Computed values

## Zn2Rb2OS2 in C2/m, no. 12, neutral Rb vacancy (VRb), 28-atom supercell, referenced to the pure elements
r2SCAN+D3(BJ) results
ΔEf: 3.88 eV

## CuPt3Ba2Ge4 in P-4m2, no. 115, neutral Pt antisite on the Ge site (PtGe) (site 2 of 3), 30-atom supercell, referenced to the pure elements
r2SCAN+SOC results
remark: doubtful: it includes the strain energy of another functional's geometry
ΔEf: 0.83 eV

## Ge15Si in P1, neutral Ge vacancy (site 11 of 15), 32-atom cell, Ge-rich
BEEF-vdW results
remark: doubtful: it includes the strain energy of another functional's geometry
ΔEf: 1.76 eV

## Al8CuRh2 in C2/m, no. 12, neutral Cu antisite on the Rh site (CuRh), 33-atom supercell, referenced to the pure elements
DFT (PBEsol) results
ΔEf: 1.90 eV

## La7Mg in Fm-3m, no. 225, neutral Mg antisite on the La site (MgLa) (next to 12 La), 32-atom simulation cell, Mg-rich chemical potentials
r2SCAN+SOC results
ΔEf: -0.08 eV

## WTaSi4 in C2/m, no. 12, neutral Si vacancy (VSi) (next to 5 Si, 2 Ta and 3 W), 36-atom supercell, referenced to the pure elements
DFT (PBEsol) results
ΔEf: 3.17 eV

## GaSrSi in I4_1md, no. 109, neutral Ga vacancy (VGa), 30-atom supercell, referenced to the pure elements
DFT (PBEsol) results
ΔEf: 1.18 eV

## Mg3Ir2RhSn3 in P-62m, neutral Mg-on-Sn antisite, 27-atom cell, from the pure elements
PET-OMAD-S (machine-learned potential) results
ΔEf: 0.35 eV